1. gaseous FeCl(CO)2, name: dicarbonylchloroiron: r²SCAN-D4//ωB97X-D3(BJ) (remark: not checked against measurements; a ground state's spin is unsure) vertical IP 8.50 eV, IE_ad 8.26 eV, EA (vertical) 1.94 eV, AEA 2.53 eV